DFT results

cubic BAs(111)B/4H-CdBr2(0001) [4H polytype] by r²SCAN+rVV10 with HSE06 band edges -> valence offset (film less substrate) 2.32 eV, conduction offset (film less substrate) 0.191 eV
P42/mnm GeO2(110) on P-4m2 InGaSb2(100) [zincblende (110)] by r²SCAN+rVV10 with HSE06 band edges -> valence offset (film less substrate) -3.20 eV, conduction offset (film less substrate) 0.438 eV
cubic Si(100)/cubic AlAs(110) by r²SCAN+rVV10 with HSE06 band edges -> valence offset (film less substrate) 0.572 eV, conduction offset (film less substrate) -0.292 eV
F-43m CdSe(100) on I-42m Cu2CdSiTe4(001) by r²SCAN+rVV10 with HSE06 band edges -> valence offset (film less substrate) -0.423 eV, conduction offset (film less substrate) -0.172 eV
R-3m NaErS2(0001) on C2/m Lu2Si2O7(110) by r²SCAN+rVV10 with HSE06 band edges (remark: 4f levels left out) -> valence offset (film less substrate) 2.65 eV, conduction offset (film less substrate) -0.937 eV
cubic ZnSe2(100)/tetragonal NdOBr(001) by r²SCAN+rVV10 with HSE06 band edges (remark: 4f levels left out) -> valence offset (film less substrate) 2.42 eV, conduction offset (film less substrate) -1.42 eV
hexagonal MoTe2(0001)/tetragonal MgH2(110), fit 2 by r²SCAN+rVV10 with HSE06 band edges -> valence offset (film less substrate) 2.19 eV, conduction offset (film less substrate) -1.48 eV
orthorhombic SrH2(100)/cubic GaAs(110) by r²SCAN+rVV10 with HSE06 band edges -> valence offset (film less substrate) -2.08 eV, conduction offset (film less substrate) 0.825 eV
F-43m BAs(111)A on R-3m Th3N4(0001), fit 2 by r²SCAN+rVV10 with HSE06 band edges -> valence offset (film less substrate) 0.928 eV, conduction offset (film less substrate) 0.448 eV
Amm2 BaTiO3(100) on Fm-3m SrF2(110), fit 2 by r²SCAN+rVV10 with HSE06 band edges -> valence offset (film less substrate) 2.18 eV, conduction offset (film less substrate) -3.38 eV
tetragonal GeO2(100)/monoclinic LuNbO4(010) by r²SCAN+rVV10 with HSE06 band edges -> valence offset (film less substrate) -0.852 eV, conduction offset (film less substrate) -2.31 eV
rhombohedral LiRhO2(10-14)/rhombohedral CuRhO2(01-12) by r²SCAN+rVV10 with HSE06 band edges -> valence offset (film less substrate) -0.227 eV, conduction offset (film less substrate) 0.864 eV